DFT results

- ZnInF4 in P1: DFT-r2SCAN number of electrons in occupied 2p states per F atom 5.7, band center ε_2p − E_VBM of occupied F states -4.14 eV
- Sr(NH3)2Cl2 in C2/m: r2SCAN+rVV10 number of electrons in occupied 2p states per N atom 4.4, band center ε_2p − E_VBM of occupied N states -3.50 eV, number of electrons in occupied 1s states per H atom 0.5, band center ε_1s − E_VBM of occupied H states -5.20 eV, number of electrons in occupied 3p states per Cl atom 5.8, band center ε_3p − E_VBM of occupied Cl states -0.78 eV
- Na2NHSO3 in Pccn: DFT-r2SCAN number of electrons in occupied 2p states per N atom 4.3, band center ε_2p − E_VBM of occupied N states -2.66 eV, number of electrons in occupied 1s states per H atom 0.5, band center ε_1s − E_VBM of occupied H states -7.23 eV, number of electrons in occupied 3p states per S atom 1.3, band center ε_3p − E_VBM of occupied S states -6.59 eV
- C22H18CoN2O10 in P-1: r2SCAN+rVV10 number of electrons in occupied 2p states per N atom 3.6, band center ε_2p − E_VBM of occupied N states -5.31 eV, number of electrons in occupied 1s states per H atom 0.6, band center ε_1s − E_VBM of occupied H states -7.16 eV, number of electrons in occupied 3d states per Co atom 7.2, band center ε_3d − E_VBM of occupied Co states -1.82 eV
- La2Pt4CuGa3 in P-4m2: DFT-r2SCAN number of electrons in occupied 5d states per La atom 2.0, mean energy of the filled lanthanum 5d states measured from the Fermi level -2.99 eV, number of electrons in occupied 4f states per La atom 0.2, mean energy of the filled lanthanum 4f states measured from the Fermi level -2.24 eV, number of electrons in occupied 5d states per Pt atom 9.0, mean energy of the filled platinum 5d states measured from the Fermi level -3.72 eV
- ScCuAuAl in F-43m: DFT-r2SCAN number of electrons in occupied 3p states per Al atom 2.8, mean energy of the filled aluminum 3p states measured from the Fermi level -3.27 eV
- LaRh6As4 in P-6m2: DFT-r2SCAN number of electrons in occupied 5d states per La atom 2.2, mean energy of the filled lanthanum 5d states measured from the Fermi level -3.51 eV, number of electrons in occupied 4f states per La atom 0.2, mean energy of the filled lanthanum 4f states measured from the Fermi level -2.31 eV, number of electrons in occupied 4d states per Rh atom 8.3, mean energy of the filled rhodium 4d states measured from the Fermi level -2.96 eV
- CdGa2SnAs4 in I-42m: r2SCAN+rVV10 number of electrons in occupied 4d states per Cd atom 10, band center ε_4d − E_VBM of occupied Cd states -8.51 eV, number of electrons in occupied 4s states per Ga atom 1.1, band center ε_4s − E_VBM of occupied Ga states -7.21 eV, number of electrons in occupied 4p states per Ga atom 1.8, number of electrons in occupied 5s states per Sn atom 1.3